Crystal, Space group, System, Theory, Remark, Result
one Si atom on free-standing monolayer 1H-WS2 with one S vacancy in the upper face, -, -, rev-vdW-DF2 on r2SCAN+rVV10 geometries, barely checked against measurements, "binding energy (at its deepest site, against the free atom, positive if bound) 3.67 eV; energy relative to an adatom on the pristine sheet (at its deepest site) -2.31 eV"
gas-phase dissociative ionization e⁻ + MgCp(vinyl) → Mg(vinyl)⁺ + Cp + 2 e⁻, -, -, B2GP-PLYP-D3(BJ)//ωB97X-D3(BJ), not checked against measurements, thermochemical threshold energy at 0 K 10.33 eV
zinc selenide (ZnSe), -, "B dopant on a Se site (B_Se), -1 charge state with 2 unpaired e⁻", hybrid DFT (HSE06), "its small supercell probably lowers the symmetry; from a small supercell, whose images affect the defect strongly", distance from B to Zn (the 4 nearest Zn) 2.14 Å; stretching force constant between B and Zn (the 4 nearest Zn) 4.3 eV/Å²
wurtzite AlN, P63mc, "S on N's site next to Zr on Al's site, charge -1, spin 1/2, about C1 symmetry, nucleus: Al with 4 N at 1.83 to 1.91 Å, 3.12 Å from the atom with the most spin", hybrid DFT (HSE06), the ground state is unsure; the isotropic part lacks core polarization, principal ²⁷Al hyperfine value (smallest in size) 8.00 MHz; principal ²⁷Al hyperfine value (middle in size) 8.66 MHz; principal ²⁷Al hyperfine value (largest in size) 11.4 MHz
GaF₃(011̄2) with a single GaF₃ unit added, -, "reaction Ga* + 3 F* + 2 HNMe2(g) → GaF(NMe2)2(g) + 2 HF(g) at the added Ga atom (originally bonded to 6 F), surface unit cell of 2.01 nm²", ωB97M-V//r2SCAN+rVV10, r2SCAN+rVV10 missed its lab check on which materials etch, overall reaction energy per atom removed 3.52 eV
bare Ir(111) slab, -, "F atom (bonded to Ta; 4.4 Å above the adsorbate-free surface's top heavy atom) of intact adsorbed TaF5, surface coverage 0.98 nm⁻²", r2SCAN ΔSCF on r2SCAN+rVV10 geometries, not checked against measurements, "initial-state part of the F 1s shift (relative to F bonded to Ta in gaseous TaF5, a mean over 5 such atoms, after adding the adsorbate-free surface's work function) -0.95 eV"
Sn on Ga's site with added H near the interface of amorphous Al2O3 on β-Ga2O3(-201), -, 2.3 Å into the β-Ga2O3 from interface 1, DFT (r2SCAN), one site in one model; its depth differs with its charge; not checked against measurements, passivation reaction energy (negative if exothermic) exchanging atoms with H2 molecules (Fermi level at mid-gap of β-Ga2O3) -0.32 eV
germanium (Ge), Fd3̄m, "interstitial Ag at the 30° Shockley partial, Burgers vector 1/6⟨112⟩, line along ⟨110⟩, glide plane (111), core structure: glide set, with its core atoms paired along the line, one defect per 16.1 Å of line", HSE06 on r2SCAN geometries, the same calculation in r2SCAN missed its lab check in Si; an electronic state is unsure, "binding energy to the dislocation (positive if they attract, Fermi level 0.11 eV above the valence band) 1.12 eV; binding energy to the dislocation (positive if they attract, Fermi level 0.61 eV above the valence band) 1.12 eV"
amorphous InGaZnO4 with 6.9 OH per nm², -, "N atom (in C12H29N3Ta; bonded to 2 C and Ta) of the adsorbed product of the step O-H* + Ta(NtBu)(NEt2)3 → O-Ta(NtBu)(NEt2)2* + HNEt2, coverage 0.86 per nm²", HSE06 ΔSCF on r2SCAN+rVV10 geometries, "not checked against measurements; one small patch, and a learned potential made the glass; the surface is metastable, as it has a lower form; the product may have lower forms", core-level N 1s binding-energy shift (relative to N bonded to 2 C and Ta in gaseous Ta(NtBu)(NEt2)3) -0.57 eV
second intermediate (IM2) in Si-N bond cleavage by H₃PO₄(aq) in silicon nitride modeled as the cluster SiF₃-NHSi(OH)₃, -, "3 further explicit waters, etchant at 1 mol/L, associative path; at this point: adduct", ωB97M-V/SMD//B3LYP-D4, -, Si-N Wiberg bond order (bond to the leaving group) 0.45; intrinsic atomic orbital charge on the central Si 2.04 e; intrinsic atomic orbital charge on the leaving N -0.97 e; Si-O Wiberg bond order (new bond) 0.63
3C-silicon carbide, F4̄3m, "Pt dopant on a Si site (Pt_Si), 3C polytype, charge +1, spin 1/2, about C1 symmetry, nucleus: Si with 4 C at 1.88 to 1.90 Å, 3.15 Å from the atom with the most spin", DD-PBE0 on HSE06 geometries, -, net spin on the atom (in its Voronoi cell) 0.015 electrons
MeOH adsorbed on bare Nb(110), -, "coverage 0.81 per nm², intact", rev-vdW-DF2, "at best metastable, as a reacted form is lower in r2SCAN+rVV10", shortest bond from adsorbate O to surface Nb 2.42 Å
pristine (010) facet of β-phase Ga₂O₃, -, "N atom (in C6H18HfN3; bonded to 2 C and Hf, and to Ga of the surface; one of 2 alike) of the adsorbed product of the step Hf(NMe2)4 → Hf(NMe2)3* + NMe2*, surface coverage 0.73 nm⁻²", r2SCAN+rVV10, "the surface is metastable, as it has a lower form; the product may have lower forms", bond length N-C 1.48 Å; bond length N-Hf 2.27 Å; bond length N-Ga (to the surface) 1.96 Å; height above the adsorbate-free surface's top heavy atom 1.7 Å
TiSi₂O₆ glass, -, "one CH4 molecule, at one cell's bottleneck, in a ring of 1 Ti, 7 Si and 8 O atoms, centred 1.74 Å from the nearest atom of the undisturbed glass, closest contact H to O 2.19 Å", r2SCAN on r2SCAN+rVV10 geometries, not checked against measurements; a learned potential made the glass, "barrier to permeation (highest point of the easiest path through the glass, relative to the free gas) 1.82 eV; barrier to diffusion (highest point of the easiest path through the glass, relative to the lowest site) 1.94 eV"
zircon-type ZrSiO₄, -, "H–Y complex (Hᵢ–Y_Zr), charge 0, C1 symmetry, local vibrational mode: the 2nd highest of 4, a bend or wag of H across its bond to O", PBEsol at r2SCAN's lattice, the structure may be metastable in r2SCAN, harmonic wavenumber 1227 cm-1
C interstitial at SiO₂/4H-SiC interfaces on the two polar faces, -, "SiO₂/4H-SiC interface #2 (C-face, (0001̄)), 4.5 Å on the amorphous SiO₂ side, neighbours 1 O + 1 Si for q = +2 and 1 O + 2 Si for q = -2", TASK, one site in one model; one charge is only metastable; includes a wider rearrangement of the stack; its rebonding leaves an atom further out short of a bond; involves a charge that breaks a bond of the interface's own; not converged with the cell's size; the same calculation in HSE06 missed its lab check, transition level above valence band of 4H-SiC (-1/-2) 3.37 eV
"Si dangling bond (backed by one Ge, one O and one Si) with added F near the interface of SiO2 on Si0.5Ge0.5(001) strained to Si", -, "Si₀.₅Ge₀.₅ side of interface 2, d = 0.7 Å", hybrid DFT (HSE06), one site in one model; shallow levels aren't counted; a lower structure may be missing, stable charge across the gap of Si0.5Ge0.5 0.00 e
(101) surface of α-cristobalite SiO₂ with 4.9 Q³ silanols per nm², -, "reaction O-Ta(NMe2)4* + H2O + H2O → O-Ta(NMe2)3(OH)* + HNMe2 + H2O (co-reactant's ligand exchange; following O-H* + Ta(NMe2)5 → O-Ta(NMe2)4* + HNMe2; the grafted Ta is bonded to one O of the surface), 1.63 nm² surface cell", HSE06-D3(BJ)//r2SCAN+rVV10, not checked against measurements, "co-adsorption energy of both molecules before reaction (negative if bound) -1.18 eV; reaction energy (from the separated reactants to the separated products) -0.38 eV; reaction energy (from the separated reactants to the separated products, at the best site found) -0.65 eV; reaction energy (from the separated reactants to the adsorbed products, before desorption) -1.56 eV; desorption energy of both gaseous products 1.18 eV"
gas-phase ligand-exchange reaction Ti(CH₃)Cl₃ + AlH(CH₃)₂ → TiH(CH₃)Cl₂ + Al(CH₃)₂Cl, -, -, collision-limit rate theory on r2SCAN-D4//ωB97X-D3(BJ), "not checked against measurements; no saddle was found, and the real rate may be far lower", "log10 of an upper bound on the rate constant in cm³ molecule⁻¹ s⁻¹ (100 °C, high-pressure limit) -12.3; log10 of an upper bound on the rate constant in cm³ molecule⁻¹ s⁻¹ (200 °C, high-pressure limit) -11.5; log10 of an upper bound on the rate constant in cm³ molecule⁻¹ s⁻¹ (300 °C, high-pressure limit) -11.0; log10 of an upper bound on the rate constant in cm³ molecule⁻¹ s⁻¹ (400 °C, high-pressure limit) -10.6"
Co(CH₂CHCH₂)(CO)₃(ads) → Co(CO)₃(ads) + CH₂CHCH₂(ads) on Co(0001), -, -, harmonic transition-state theory on RPBE//rev-vdW-DF2, a ligand is bound by another atom than usual; it probably has a faster way to split, "log10 of the forward rate constant in s⁻¹ (200 °C) 11.7; log10 of the forward rate constant in s⁻¹ (300 °C) 12.0; log10 of the forward rate constant in s⁻¹ (400 °C) 12.2; log10 of the backward rate constant in s⁻¹ (300 °C, per site at unit coverages) 7.5"
"hydroxylated monoclinic HfO₂(1̄11) surface (2.3 terminal OH/nm², 2.3 bridging OH/nm²)", -, "surface Hf atom (bonded to 6 O, and to N of the adsorbate; 2.0 Å below the adsorbate-free surface's top heavy atom) beside intact adsorbed SiH2(NMe2)2, surface coverage 0.76 nm⁻²", r2SCAN on r2SCAN+rVV10 geometries, a bond of the surface opens, "Bader charge of Hf (ground state) 2.63 e; Bader charge of Hf (with the core hole, counting its charge) 2.75 e"
Na at the Cu(111)/β-Si₃N₄(0001) coincidence interface, -, "substitutional at the Cu site under greatest compression, 0.50 nm² per solute, 9:1 supercell matching, rotation 0°, in-plane strain in Si₃N₄ of -0.3% and -0.3%", DFT (r2SCAN), "not checked against measurements; an idealized interface, with no sites tried inside the Si3N4", segregation energy from a substitutional site in bulk Cu (negative if bound) 0.16 eV
gallium phosphide (GaP), -, "H in an interstitial position (Hᵢ), total magnetic moment 0 μB for q = +1 and 1 μB for q = 0, metastable configuration at q = +1", r2SCAN + one-dimensional multiphonon theory with HSE06 coupling, "one charge is never the lowest (negative U); other routes probably dominate; such values missed their lab check badly, and real capture can be far faster", direct multiphonon capture cross-section at 300 K (hole capture at charge 0) 2.5e-18 cm²
near-interface oxygen vacancy in the a-Al₂O₃/SnO(001) stack, -, "SnO side of interface 2, depth 7.6 Å, 4 Sn first neighbours", HISS, one site in one model; not converged with the cell's size; the same calculation in HSE06 missed its lab check, effective correlation energy U (charge +1) 0.22 eV